GLLB-SC gives Se5S in P1, no. 1 a me* of 0.29 m_e.